| formula | space group | system | functional | remark | result |
|---|---|---|---|---|---|
| amorphous InGaZnO4 with 6.9 OH/nm² | - | band of the Ga-O stretch of OH bonded to Ga (one mode per cell) at the reacting site before the step O-Si(SiCl3)Cl2* + H2O → O-Si(SiCl3)Cl(OH)* + HCl (earlier: Si2Cl6 binds at O-H and loses Cl as HCl; SiCl3 = trichlorosilyl), 1.2 nm² cell | rev-vdW-DF2 | such values missed their lab check in r2SCAN+rVV10; one small patch, and a learned potential made the glass | harmonic wavenumber 597 cm-1 |
| amorphous SiO2 with 4.1 OH/nm² | - | band of the Si-O stretch of OH bonded to Si (mixed with the bend of OH bonded to Si; motion of the slab's own bonds; the higher in wavenumber of 2 such; one mode per cell) at the reacting site after the step O-H* + O-SiMe2(NMe2)* → (O)2SiMe2* + HNMe2 (earlier: SiMe2(NMe2)2 binds at O-H and loses NMe2 as HNMe2), 1.5 nm² cell | r2SCAN+rVV10 | such values missed their lab check in r2SCAN+rVV10; one small patch, and a learned potential made the glass; the product may have lower forms | harmonic wavenumber 1045 cm-1 |
| clean Ir(111) surface | - | band of the rock of CH3 bonded to C (mixed with the twist of CH2 bonded to C and Ir; the highest in wavenumber of 3 such; 2 modes per cell) at the reacting site after the step ZnEt* → Zn* + Et* (earlier: ZnEt2 dissociates at its bond to Et), 1.0 nm² cell | rev-vdW-DF2 | such values missed their lab check in r2SCAN+rVV10; the product may have lower forms | harmonic wavenumber (intensity-weighted mean) 1185 cm-1 |
| clean Mo(110) surface | - | band of the bend of SiH bonded to three Mo (the lower in wavenumber of 2 such; one mode per cell) at the reacting site after the step SiH3(NiPr2) → SiH3* + NiPr2*, 1.1 nm² cell | r2SCAN+rVV10 | such values missed their lab check in r2SCAN+rVV10; the product may have lower forms | harmonic wavenumber 499 cm-1; harmonic wavenumber with D in place of H 380 cm-1 |
| HfO2 | #29 | substitutional strontium impurity at the hafnium site next to a substitutional silicon impurity at the hafnium site (Sr_{Hf}–Si_{Hf}), charge -2, C1 symmetry, local vibrational mode: the 2nd highest of 3 | PBEsol at r2SCAN's lattice | its lab check passed, but had no case like this | harmonic wavenumber 802 cm-1 |
| GaN(10-10) passivated with one NH2 group on every outermost Ga and one H atom on every outermost N | - | band of the Ga-N stretch of NH bonded to Ga and Hf (mixed with the Ga-N stretch of NH2 bonded to Ga and Hf; one mode per cell) at the reacting site after the step N-H* + HfCl4 → N-HfCl3* + HCl, 1.0 nm² cell | r2SCAN+rVV10 | the product may have lower forms | harmonic wavenumber 506 cm-1; harmonic wavenumber with D in place of H 479 cm-1 |
| otherwise H-covered Si(111) | - | band of the Si-Si stretch of SiH bonded to two Cl and Si (mixed with the symmetric Si-Cl stretch of Cl bonded to Si; motion of the slab's own bonds; one mode per cell) at the reacting site after the step SiH2Cl2(g) → SiHCl2* + H* (at two neighbouring top atoms (bare Si and bare Si)), 1.2 nm² cell | r2SCAN+rVV10 | the product may have lower forms; less sure, as it couples to atoms that were held | harmonic wavenumber 432 cm-1; harmonic wavenumber with D in place of H 426 cm-1 |
| amorphous Si3N4 surface carrying 4.3 × 10¹⁴ NH2/cm² and 4.3 × 10¹⁴ NH/cm² | - | band of the symmetric N-C stretch of CH3 bonded to N (mixed with the rock of CH3 bonded to N; the higher in wavenumber of 2 such; 2 modes per cell) at the reacting site after the step N-H* + Hf(NMe2)4 → N-Hf(NMe2)3* + HNMe2, 1.2 nm² cell | r2SCAN+rVV10 | such values missed their lab check in r2SCAN+rVV10; one small patch, and a learned potential made the glass; the product may have lower forms | harmonic wavenumber (intensity-weighted mean) 972 cm-1; harmonic wavenumber with D in place of H 839 cm-1 |
| monoclinic Ga2O3 | - | substitutional sulfur impurity at the oxygen site next to a substitutional lithium impurity at the gallium site (S_{O}–Li_{Ga}), charge +2, at a 6-fold site of Ga and a 4-fold site of O, C1 but nearly Cs symmetry, local vibrational mode: the highest of 2 | r²SCAN | its lab check passed, but had no case like this | harmonic wavenumber 892 cm-1; harmonic wavenumber (³⁴S in place of ³²S at the defect's S) 886 cm-1 |
| wurtzite AlN | P63mc | B on Al's site next to Y on Al's site, charge -1, Cs symmetry, local vibrational mode: the highest of 3, mainly a stretch of N-B | HSE06 at r2SCAN's lattice | - | harmonic wavenumber 986 cm-1 |
| alpha-quartz GeO2 | P3121 | vacancy of O next to interstitial H, charge +1, C1 symmetry, local vibrational mode: the highest of 4, mainly a stretch of O-H | PBEsol at r2SCAN's lattice | rough, as the stretch pulls hard on its neighbours | harmonic wavenumber 2861 cm-1 |
| 4H-SiC | - | fluorine interstitial defect next to a substitutional magnesium impurity at the silicon site (F_{i}–Mg_{Si}), 4H polytype, charge 0, Cs symmetry, local vibrational mode: the 5th highest of 6, mostly of atoms other than the defect's F and Mg, in a phonon gap | r²SCAN | its lab check passed, but had no case like this | harmonic wavenumber 672 cm-1; harmonic wavenumber (¹³C in place of ¹²C at a C 2.29 Å from the defect's Mg) 653 cm-1 |